Calculated properties

CdS (cadmium sulphide) [I-4m2, No. 119], neutral V_Cd, (001)-oriented, in-plane biaxial strain of +2%, supercell size 32 atoms by DFT-PBE (remark: doubtful: the moment doesn't fit the electron count, so bands are partly filled on this k-mesh) -> total spin magnetic moment of the cell 0.888 μB, largest local magnetic moment (spin contribution) 0.110 μB
Al6PAs2Sb3 [P3m1], Si substituting for Sb (site 3 of 3), 1 in 12 by PBE+D3(BJ) (remark: doubtful) -> total spin magnetic moment of the cell 0.028 μB, largest local magnetic moment (spin contribution) 0.003 μB